Computed values

r²SCAN+D3(BJ) run on tetragonal Ti2Ag(100) surface (I4/mmm, No. 139), t_film = 4.4 Å finished: density of electronic states g(E) within roughly 0.2 eV on either side of the Fermi level = 1.436 states/eV per atom
DFT-PBEsol run on tetragonal Ru2RhAl3 (P4/mmm, No. 123) finished: density of electronic states g(E) within roughly 0.2 eV on either side of the Fermi level = 0.642 states/eV per atom
DFT-HSE06 run on Cr2GaC (R-3m) finished: density of electronic states g(E) within roughly 0.2 eV on either side of the Fermi level = 0.410 states/eV per atom, spin polarization near the Fermi level = 30.31 %, largest atomic spin magnetic moment = 2.229 μ_B
PBEsol+SOC run on tetragonal TmCo2B2C (I4/mmm, No. 139) finished: density of electronic states g(E) within roughly 0.2 eV on either side of the Fermi level = 1.856 states/eV per atom, largest atomic spin magnetic moment = 1.315 μ_B, max. abs. orbital moment on a single atom = 2.276 μ_B
DFT-r2SCAN run on Sc3Ga (Pm-3m), (111) surface, 10.0 Å film finished: density of electronic states g(E) within roughly 0.2 eV on either side of the Fermi level = 1.446 states/eV per atom
DFT-PBEsol run on tetragonal NdCoAsO(101) surface (P4/nmm, No. 129), t_film = 3.5 Å finished: density of electronic states g(E) within roughly 0.2 eV on either side of the Fermi level = 1.287 states/eV per atom, largest atomic spin magnetic moment = 2.971 μ_B
DFT-PBEsol run on LaYGeSe (R3m) finished: density of electronic states g(E) within roughly 0.2 eV on either side of the Fermi level = 0.302 states/eV per atom, mean Fermi speed = 3.703 10⁵ m/s, polycrystalline shear modulus in the Voigt-Reuss-Hill approximation = 36.13 GPa, Young's modulus E in the Hill approximation = 92.09 GPa, elastic tensor component C11 = 109.5 GPa, elastic tensor component C12 = 42.44 GPa
PBEsol+SOC run on orthorhombic FePd3Cu (Cmcm, No. 63) finished: density of electronic states g(E) within roughly 0.2 eV on either side of the Fermi level = 0.572 states/eV per atom, largest atomic spin magnetic moment = 3.169 μ_B, max. abs. orbital moment on a single atom = 0.067 μ_B